{"formula": "β-beryllium monoxide", "xc": "GW (G₀W₀@r²SCAN)", "calculated band-gap energy [eV]": 10.34, "measured": "BeO (wurtzite, P63mc): band gap = 10.63 eV (77 K, direct)"}
{"formula": "RuP4", "sg": "C2221", "xc": "PBEsol+DMFT", "calculated band-gap energy [eV]": 0.97, "measured": "RuP4 (r, CdP4 type, P21/c): band gap = 0.38 eV (powder, 300 to 500 K, thermal gap, twice the resistivity activation energy, resistivity vs temperature)"}